Simulation summary

| Formula | Symmetry | Case | Functional | Remark | Result | experimental value |
|---|---|---|---|---|---|---|
| MnV4O5 | C2/m, monoclinic | - | r2SCAN+U | - | calculated bandgap 2.0 eV | - |
| NiS | Fm-3m, cubic | - | r2SCAN+rVV10 | - | total magnetic moment per atom 0.0 μB per atom | - |
| La2Cu3O6 | Cmm2 | - | r2SCAN+U+rVV10 | - | resultant moment per magnetic site with spin orientations relaxed 0.00 μB | - |
| Tb3Cr3Te4 | P4mm | - | r²SCAN | - | volumetric mass density 7.65 g/cc; ΔE vs. competing phases 389 meV per atom; density of states at the Fermi level 0.41 per eV per atom | - |
| Ga2Ge3Bi5 | P21/m, monoclinic | - | r2SCAN+rVV10 | - | total magnetic moment per atom 0.0 μB per atom | - |
| Na2Mg6(CO3)7 | P321 | - | HSE | - | cell volume per atom 10 Å³ per atom | - |
| Cr2WN3 | P63/mmc, hexagonal | - | r²SCAN | - | cell volume per atom 9 Å³ per atom | - |
| Nb4Cr2FeBe6 | R-3m, rhombohedral | - | r²SCAN | - | ΔHf 0.0 eV/atom | - |
| MgFe9Ga2 | P-3m1, trigonal | - | r²SCAN | - | shear modulus of elasticity 44 GPa; elastic modulus 121 GPa | - |
| MnCoRu6 | Pmm2, orthorhombic | - | r²SCAN | - | B0 251 GPa | - |
| Ni5Mn4Al6Ge3O24 | C2/m, monoclinic | transition: Néel | r2SCAN fit to orders | - | mean-field Néel temperature T_N from energy mapping 160 K; Curie-Weiss temperature from energy mapping -213 K; magnon bandwidth from energy mapping 65 meV; spin-wave velocity (total-energy mapping) 7.8 km/s | - |
| Nb2Mn3Si | P63/mmc, hexagonal | double counting: fixed, bands: pbesol, kelvin: 600 | PBEsol+DMFT at 600 K with a fixed double counting, paramagnetic | - | DMFT gap in the paramagnetic phase 0.0 eV; effective mass enhancement from dynamical mean-field theory 2.35; DMFT Sommerfeld coefficient Cel/T per formula unit 69.9 mJ/(mol K²); maximum persistent local moment μ_loc (one Cartesian component, paramagnetic DMFT) 1.16 μB; largest unscreened (instantaneous) local moment along one axis within DMFT 2.29 μB | - |
| YOsO4 | P-1, triclinic | - | HSE | - | total magnetic moment per atom 0.0 μB per atom | - |
| BiRhRuO6 | Pc | - | r2SCAN+rVV10 | - | volumetric mass density 8.17 g/cc; ΔE vs. competing phases 13 meV per atom; E_coh 4.73 eV/atom; density of states at the Fermi level 0.16 per eV per atom | - |
| TiO | P-62m | - | r2SCAN+U | - | volumetric mass density 5.06 g/cc; ΔE vs. competing phases 13 meV per atom; density of states at the Fermi level 0.10 per eV per atom | TiO (cubic, Fm-3m): density 4.95 g/cm³ (298 K) |
| NiCoIr2O6 | Pmmm, orthorhombic | - | r2SCAN+U | the magnetic order is undecided | largest atomic magnetic moment 2.57 μB; saturation magnetic polarisation Js 0.11 T; absolute spin polarisation at the Fermi level 13 %; energy change from FM to the most stable non-FM ordering -57 meV per magnetic atom | - |
| HfNbS | P4/nmm, tetragonal | - | r²SCAN | - | B0 94 GPa | - |
| Co2PdSb2 | Immm | - | r²SCAN | - | largest atomic magnetic moment 1.59 μB; saturation magnetic polarisation Js 0.36 T; absolute spin polarisation at the Fermi level 48 % | - |
| GaRhF6 | P21/c, monoclinic | - | r²SCAN | - | ΔHf -2.3 eV/atom | - |
| Sr2Y2O5 | P21/m, monoclinic | - | r²SCAN | - | volumetric mass density 5.20 g/cc; E_coh 6.33 eV/atom | - |
| NaMnFeO3 | P1, triclinic | - | r2SCAN+U | - | largest atomic magnetic moment 3.95 μB; saturation magnetic polarisation Js 0.00 T; energy change from FM to the most stable non-FM ordering -148.9 meV per magnetic atom | - |
| FeScGaAlN4 | I4/mmm | - | r²SCAN | - | largest atomic magnetic moment 3.62 μB; saturation magnetic polarisation Js 0.00 T; energy change from FM to the most stable non-FM ordering -110 meV per magnetic atom | - |
| Cu2VO5 | P-1, triclinic | - | r²SCAN | - | volumetric mass density 4.93 g/cc; ΔE vs. competing phases 39 meV per atom; E_coh 4.79 eV/atom; density of states at the Fermi level 0.25 per eV per atom | - |
| Na2MgSc2Te5 | C2/m | - | r2SCAN+rVV10 | - | B0 40 GPa | - |
| Lu2BeO4 | C2/m | - | r²SCAN | - | volumetric mass density 10.16 g/cc; ΔE vs. competing phases 203 meV per atom; E_coh 6.81 eV/atom | - |
| Ca3ScAlSb4 | R3c | - | r²SCAN | - | volumetric mass density 4.26 g/cc; ΔE vs. competing phases 58 meV per atom; E_coh 3.66 eV/atom | - |
| TaOsIr | Cmcm, orthorhombic | - | r²SCAN | - | total magnetic moment per atom 0.0 μB per atom | - |
| Ag2ReCl6 | P-31m, trigonal | - | r²SCAN | - | B0 45 GPa | - |
| B8O3S6 | C2, monoclinic | - | HSE | - | calculated bandgap 3.9 eV | - |
| Ca2Os2O7 | P3121, trigonal | - | r²SCAN | - | B0 155 GPa | - |
| GaMoSbSe5 | P-1 | no spin | r2SCAN+rVV10 | - | calculated bandgap 0.8 eV | - |
| Be7B2C3 | R3m, rhombohedral | - | r2SCANh | - | calculated smallest direct gap 3.42 eV; volumetric mass density 2.49 g/cc | - |